First-principles data

compound  system  theory  remark  zero-point-corrected log10 of the reverse reaction rate in s⁻¹ at 125 °C  zero-point-corrected log10 of the reverse reaction rate in s⁻¹ at 400 °C
regular gallium–oxygen bond near the interface of Al$_{2}$SiO$_{5}$ on GaN(0001)  0.1 Å into the amorphous Al2SiO5 from interface 1, the Ga face, (0001), of GaN against Al2SiO5, total charge 0, reaction: Ga-O + H2 → Ga-H + H-O  HSE06 + transition-state theory with a kT/h prefactor  one path at one site in one model; the products have a lower arrangement; not checked against measurements  9.8  11.3
normal Hf–O bond near the HfO$_{2}$/Ge interface on the (001) face  1.8 Å into the amorphous HfO2 from interface 1, the upper (001) face of Ge against HfO2, total charge 0, reaction: among the atoms of Hf-O + H2O, a step that breaks Ge-Ge, O-Hf, O-Hf, Hf-O and O-H and forms Ge-O, Hf-O, Hf-O and O-H  HISS + transition-state theory with a kT/h prefactor  one path at one site in one model; a more direct path may be much lower; an end point may not be fully relaxed; r2SCAN's zero-point terms may not suit the hybrids; not checked against measurements  -16.7  -4.4
Si DB backed by three Si atoms near the Si(001)/HfSiO$_{4}$ interface  0.6 Å into the Si from interface 1, the upper (001) face of Si against HfSiO4, total charge 0, reaction: Si• + H2S → Si-SH + H  LC-ωPBE + transition-state theory with a kT/h prefactor  one path at one site in one model; a route with other bond changes is lower; the released atom ends up bonded, not free; an end point may not be fully relaxed; more than one step, with one saddle converged; not checked against measurements  8.7  10.7
Si(001)/SiO$_{2}$ system  Si dangling bond (backed by three Si, a centre of the Pb family) near the interface, 0.9 Å into the Si from interface 1, total charge 0, reaction: Si-F + H2O → Si-OH + HF  HSE06 + transition-state theory with a kT/h prefactor  one path at one site in one model; the products have a lower arrangement; not checked against measurements  3.4  7.5
O vacancy near the amorphous Al$_{2}$O$_{3}$/amorphous SiO$_{2}$ interface  6.1 Å into the amorphous SiO2 from interface 1, total charge 0, reaction: among the atoms of Si-Si + a free H atom, a step that forms Si-H  RPBE + transition-state theory with a kT/h prefactor  one path at one site in one model; a more direct path may be much lower; may include a change elsewhere in the stack; not checked against measurements  -25.0  -9.3
Ga DB (Sb_2O back-bonded) near Al$_{2}$O$_{3}$/GaSb(001) with Ga termination  0.2 Å into the GaSb from interface 1, the upper cation-terminated (001) face of GaSb against Al2O3, total charge +1, reaction: Ga-H + H on an anion → bare Ga + H2  HISS + transition-state theory with a kT/h prefactor  one path at one site in one model; not checked against measurements  9.0  10.8
Ge dangling bond with two Ge and one O back bonds near the Ge(001)/Al$_{2}$O$_{3}$ interface  0.9 Å into the Ge from interface 1, the upper (001) face of Ge against Al2O3, total charge 0, reaction: Ge• + HF → Ge-F + H  HSE06 + transition-state theory with a kT/h prefactor  one path at one site in one model; the released atom ends up bonded, not free; the products have a lower arrangement; not checked against measurements  0.4  5.7
interfacial Si dangling bond (C₃ back-bonds) at nitrided SiO$_{2}$ on polar 4H-SiC  0.7 Å into the 4H-SiC from interface 1, the Si face, (0001), of 4H-SiC against nitrided SiO2, total charge 0, reaction: Si• + NH3 → Si-NH2 + H  HISS + transition-state theory with a kT/h prefactor  one path at one site in one model; the bonds that change differ from those named; not checked against measurements  6.2  9.2
SiO$_{2}$ on biaxially strained Si$_{0.75}$Ge$_{0.25}$(110) (in-plane lattice constant of Si)  Si dangling bond (backed by three Si, a centre of the Pb family) near the interface, 0.9 Å into the Si0.75Ge0.25 from interface 1, total charge 0, reaction: Si• + NH3 → Si-NH2 + H  r2SCAN+rVV10 + transition-state theory with a kT/h prefactor  one path at one site in one model; the bonds that change differ from those named; the released atom ends up bonded, not free; the products have a lower arrangement; not checked against measurements  11.0  12.0
O vacancy in the interface region of SiO$_{2}$ on relaxed Si$_{0.25}$Ge$_{0.75}$(001)  0.1 Å into the Si0.25Ge0.75 from interface 1, total charge 0, reaction: Si-Si + HF → Si-F + H-Si  RPBE + transition-state theory with a kT/h prefactor  one path at one site in one model; an end point may not be fully relaxed; the path dips below its end; not checked against measurements  -3.4  3.5
O vacancy near the amorphous La$_{2}$O$_{3}$/amorphous HfO$_{2}$ interface  0.5 Å into the amorphous HfO2 from interface 1, total charge 0, reaction: the O vacancy + H2 → 2 H on its cations  HSE06 + transition-state theory with a kT/h prefactor  one path at one site in one model; may include a change elsewhere in the stack; a lower spin state wasn't relaxed; not checked against measurements  -31.4  -13.0
O vacancy near the amorphous Hf$_{0.5}$Zr$_{0.5}$O$_{2}$/amorphous SiO$_{2}$ interface  1.2 Å into the amorphous Hf0.5Zr0.5O2 from interface 1, total charge 0, reaction: the O vacancy + H2 → 2 H on its cations  HISS + transition-state theory with a kT/h prefactor  one path at one site in one model; may include a change elsewhere in the stack; not checked against measurements  -13.7  -2.6